| Formula | Space group | Case | Method | Remark | Result |
|---|---|---|---|---|---|
| Hf3RhS6 | R-3 | (11-20) surface, 6.1 Å film | r2SCAN+SOC | - | density of states within about 0.2 eV of the Fermi level 0.340 states/eV per atom |
| IrRhZnSi | F-43m, no. 216 | - | DFT-PBEsol | - | density of states within about 0.2 eV of the Fermi level 0.470 states/eV per atom; mean Fermi velocity 3.955 10⁵ m/s; shear modulus (Hill average) 58.96 GPa; Young's modulus (Hill average) 164.1 GPa; elastic constant C11 302.5 GPa; elastic constant C12 226.2 GPa |
| Zr8Cu | I4/mmm, no. 139 | (100) surface plane, 9.5 Å thick layer | DFT-HSE06 | - | density of states within about 0.2 eV of the Fermi level 0.869 states/eV per atom |
| CaNiIn2 | - | (001) film, thickness ~8 Å, Sn replacing the outermost In atoms | DFT-HSE06 | - | density of states within about 0.2 eV of the Fermi level 0.437 states/eV per atom |
| IrCoGe2 | Fm-3m, no. 225 | (110) surface plane, 4.2 Å thick layer | DFT-HSE06 | - | density of states within about 0.2 eV of the Fermi level 0.408 states/eV per atom; spin polarisation near the Fermi level -8.26 %; largest spin moment on one atom 1.914 μB |
| BaCaZn | I4mm, no. 107 | (110) surface plane, 13.6 Å thick layer | vdW-DF3-opt2 | - | density of states within about 0.2 eV of the Fermi level 1.031 states/eV per atom |
| TaNbSi | Fmmm, no. 69 | (110) surface plane, 8.8 Å thick layer | vdW-DF2 | - | density of states within about 0.2 eV of the Fermi level 0.789 states/eV per atom |
| Cu8P | I4/mmm, no. 139 | - | SCAN+rVV10 | - | density of states within about 0.2 eV of the Fermi level 0.306 states/eV per atom |
| CrIr2Rh | I4/mmm, no. 139 | - | DFT-r2SCAN | - | density of states within about 0.2 eV of the Fermi level 0.887 states/eV per atom; mean Fermi velocity 4.757 10⁵ m/s; spin polarisation near the Fermi level 11.96 %; largest spin moment on one atom 2.119 μB |
| InGaPSb | P3m1, no. 156 | - | r2SCAN+rVV10 | - | density of states within about 0.2 eV of the Fermi level 0.128 states/eV per atom |
| TaNbN | P21/m | (010) surface, 9.3 Å film | DFT-r2SCAN | - | density of states within about 0.2 eV of the Fermi level 0.528 states/eV per atom |
| Sr2Rh3Sb4 | Fmmm, no. 69 | (001) surface plane, 6.6 Å thick layer | HSEsol | - | density of states within about 0.2 eV of the Fermi level 0.523 states/eV per atom |
| Ti4GeSi | P4/mcc, no. 124 | (101) surface plane, 9.6 Å thick layer | N12 | - | density of states within about 0.2 eV of the Fermi level 0.924 states/eV per atom |
| Ca3Pt4Ga2 | C2/m, no. 12 | (110) surface plane, 7.8 Å thick layer | DFT-r2SCAN | doubtful | density of states within about 0.2 eV of the Fermi level 0.413 states/eV per atom |
| Zr5S2 | C2/c, no. 15 | (001) surface plane, 15.9 Å thick layer | r2SCAN+SOC | - | density of states within about 0.2 eV of the Fermi level 0.738 states/eV per atom |
| WN | Pm-3m, no. 221 | (110) surface plane, 3.9 Å thick layer | DFT-PBEsol | - | density of states within about 0.2 eV of the Fermi level 0.796 states/eV per atom |
| CoNi2Au3Sn6 | C2/m | (100) surface, 19.0 Å film | HSE03 | - | density of states within about 0.2 eV of the Fermi level 0.448 states/eV per atom |
| Pd6Zn2B | Fm-3m, no. 225 | (111) surface plane, 18.3 Å thick layer | WC | - | density of states within about 0.2 eV of the Fermi level 0.271 states/eV per atom |
| TaAlSi | - | (0001) film, roughly 11 angstroms thick | DFT-HSE06 | - | density of states within about 0.2 eV of the Fermi level 0.276 states/eV per atom |
| YPtNi | P-62m | (10-10) surface, 11.7 Å film | DFT-r2SCAN | - | density of states within about 0.2 eV of the Fermi level 0.659 states/eV per atom |
| Pd2AgCu3 | - | (101) film, roughly 8 Å in thickness, a {310} face of the cubic parent, outermost copper substituted with lithium | DFT-PBEsol | - | density of states within about 0.2 eV of the Fermi level 0.360 states/eV per atom |
| PdNi4 | - | (110) film, about 8 Å thick ({210} on the underlying cubic axes), with Pt for the outermost Ni | DFT-PBEsol | - | density of states within about 0.2 eV of the Fermi level 1.562 states/eV per atom; spin polarisation near the Fermi level -69.38 %; largest spin moment on one atom 0.835 μB |
| TiTa4Mo5 | P4/mmm, no. 123 | - | HSE03 | - | density of states within about 0.2 eV of the Fermi level 0.836 states/eV per atom |
| Sc2Ni2Zn | Immm, no. 71 | (010) surface plane, 7.7 Å thick layer | DFT-r2SCAN | - | density of states within about 0.2 eV of the Fermi level 0.888 states/eV per atom |